Computed values

[PBEsol] famatinite-type Ga₀.₇₅Al₀.₂₅As: frequency of the lowest Γ-point optical mode (negative values denote imaginary frequencies) = 74.91 cm^-1
[GFN1-xTB (tight binding)] monoclinic ordered Si₀.₅Ge₀.₅ [#4]: volume = 23.1 Å³/atom
[SevenNet-0 (machine-learned potential)] antiperovskite Li₃OF: frequency of the lowest Γ-point optical mode (negative values denote imaginary frequencies) = -229.8 cm^-1
[r²SCAN] tetragonal BaPd₂Sb₂ [#123] (remark: without LO-TO splitting): highest optical phonon frequency at Γ = 184 cm^-1
[PBEsol] tetragonal CdNi₂O₄ [#88]: formation energy = -0.91 eV atom⁻¹
[r²SCAN+rVV10] CrBr₃, 2D form, biaxial in-plane strain ε = +1.5%: IP = 7.08 eV
[r²SCAN] tetragonal ordered BaHf₀.₅Zr₀.₅O₃ [#123], lattice fixed to that of Pb₂HfZrO₆: average nearest-neighbor distance ⟨dNN⟩ = 2.239 Å, mean distance between the barium site and the 4 closest atoms = 2.917 Å
[PBEsol] orthorhombic ordered Sn₀.₂₅Ge₀.₂₅Si₀.₅O₂ [#71], uniaxial strain ε = -2% along [100]: mh* (harmonic average over directions) = 1.323 m_0, strain energy = 5.452 meV per atom, uniaxial stress (tension positive) = -9.272 GPa
[PET-OMAD-S (machine-learned potential)] Mg6S3Te2Se [P31m], +0.5% biaxial strain in the (0001) plane: volume = 26.5 Å³/atom
[LDA] rhombohedral ordered Hf₀.₂₅Zr₀.₅Ti₀.₂₅Se₂ [#160] (remark: doubtful: it includes the strain energy of another functional's geometry): formation energy = -1.04 eV atom⁻¹
[r²SCAN] grattarolaite (Fe3PO7) [R3m] (remark: not the ground state): frequency of the lowest Γ-point optical mode (negative values denote imaginary frequencies) = 52.44 cm^-1
[PBEsol] SrPbZrTiO6 [P4mm], +3% uniaxial strain along [001]: mean ε_trans = -0.798 %
[vdW-DF-cx] NaCl-type SnTe, uniaxial strain ε = +1.6% along [110]: strain energy = 0.958 meV per atom, uniaxial stress (tension positive) = 0.608 GPa
[PBEsol] tetragonal GdLaAg₄Sn₄ [#99], -1% isotropic strain within the (110) plane: magnetic moment = 0.69 μB/atom
[PBEsol] YNbO4 [I-4m2]: formation energy = -3.18 eV atom⁻¹
[PBEsol] trigonal Zn₂GeGa₅ [#156]: volume = 19.9 Å³/atom
[PBE+U] orthorhombic Gd₂Ni₈P [#38]: maximum atom-resolved spin moment = 6.910 Bohr magnetons
[LDA] tetragonal ordered FeSe₀.₂₅Te₀.₇₅ [#99], uniaxial strain ε = -4.5% along [100]: magnetic moment = 1.12 μB/atom
[r²SCAN+D3(BJ)] monoclinic ordered Ba₀.₅Sr₀.₅P₂O₆ [#10]: calculated minimum vertical band gap = 5.909 eV
[PBEsol] monoclinic Al₄N₃F₃ [#5]: calculated minimum vertical band gap = 3.167 eV
[PET-OMAD-S+D3(BJ) (machine-learned potential)] tetragonal RbCdSb [#129], -1.2% isotropic strain within the (001) plane: strain energy = 1.451 meV per atom, direction-averaged in-plane stress σip (positive for tension) = -0.638 GPa
[rSCAN] rhombohedral ordered AlAs₀.₅Sb₀.₅ [#160] (remark: doubtful: it includes the strain energy of another functional's geometry): formation energy = -0.41 eV atom⁻¹
[PBEsol] trigonal ordered Ge₀.₆₂₅Si₀.₃₇₅ [#156], uniaxial strain ε = +2.4% along [1-100]: frequency of the lowest Γ-point optical mode (negative values denote imaginary frequencies) = 50.15 cm^-1
[LDA] hexagonal CoSe [#194] (remark: doubtful): maximum atom-resolved spin moment = 0.000 Bohr magnetons
[PBE] tetragonal Ba₄PbTi₅O₁₅ [#123]: calculated minimum vertical band gap = 1.966 eV
[r²SCAN] trigonal ordered CuIn₀.₅Ga₀.₅O₂ [#164]: volume = 12.3 Å³/atom
[optB88-vdW] tetragonal SrCo₂ZrO₆ [#123], 12 GPa (remark: doubtful): density of electronic states g(E) within roughly 0.2 eV on either side of the Fermi level = 0.393 states/eV per atom
[SevenNet-l3i5 (machine-learned potential)] NiAgIn [P3m1]: volume = 16.9 Å³/atom
[PET-OMat-S (machine-learned potential)] trigonal In₅GaN₆ [#156], -1.5% isotropic strain within the (0001) plane: volume = 15.1 Å³/atom
[PBEsol] Sn2Ge5Si [P3m1], -0.8% biaxial strain in the (0001) plane: volume = 25.0 Å³/atom
[MACE-MPA-0 (machine-learned potential)] hexagonal Sc₁₂MnCoTe₄ [#189]: volume = 22.0 Å³/atom
[HSEsol] cubic CaZrO₃, 1.5 GPa: calculated minimum vertical band gap = 5.283 eV